{"formula": "novgorodovaite (CaCH2O3Cl)", "case": "-2% biaxial strain in the (001) plane", "xc": "LDA", "remark": "doubtful", "electron band mass [m₀]": 2.75}
{"formula": "CaNa3Se4Y", "sg": "P-43m, #215", "xc": "PBEsol", "remark": "doubtful", "minimum optical phonon frequency ω_min at the Γ point (imaginary modes negative) [cm^-1]": 40.84}
{"formula": "Ti4GeSi7", "sg": "C2", "case": "-3% uniaxial strain along [001]", "xc": "PBEsol", "mean atomic volume [Å³/atom]": 13.7}
{"formula": "W2MoSi6", "sg": "C222", "xc": "PET-MAD-S 1.6 (machine-learned potential)", "mean atomic volume [Å³/atom]": 13.3}
{"formula": "rock-salt OSr", "xc": "MACE-MPA-0 (machine-learned potential)", "bulk elastic modulus [GPa]": 86, "expt.": "bulk modulus 91.2 GPa (adiabatic)"}
{"formula": "ordered AlP0.5As0.5", "sg": "R3m, #160", "case": "-1.5% uniaxial strain along [0001]", "xc": "LDA", "calculated E_g [eV]": 1.34}
{"formula": "O4SiTi", "sg": "P63mc, #186", "xc": "LDA", "remark": "doubtful: it includes the strain energy of another functional's geometry", "formation enthalpy [eV/atom]": -3.17}
{"formula": "OPb3Sn", "sg": "Pm-3m, #221", "xc": "optB88-vdW", "remark": "doubtful", "near-Fermi-level density of states (DOS, window half-width ≈ 0.2 eV) [states/eV per atom]": 0.232}
{"formula": "GeSb2Se4", "sg": "I-4m2", "xc": "LDA", "remark": "without LO-TO splitting", "highest phonon wavenumber at q = 0 (without LO–TO splitting) [cm^-1]": 141}
{"formula": "AuCe2O4", "sg": "I4/mmm, #139", "xc": "WC", "magnetic moment [μB per atom]": 0.23}
{"formula": "BiNbBr8", "sg": "C2/m", "case": "+0.75% biaxial strain in the (001) plane", "xc": "LDA", "mean atomic volume [Å³/atom]": 28.3}
{"formula": "AlBNP", "sg": "P-6m2, #187", "xc": "HSE06", "calculated E_g [eV]": 0.46}